Simulation summary

Pb3Th5(21-30) surface (P63/mcm) was studied in r²SCAN, where its surface energy σ equals 1.17 J m-2.